DFT results

With r2SCAN+rVV10, we obtain for Bi3 In1 Se6 (#156) a calculated smallest direct gap of 0.53 eV.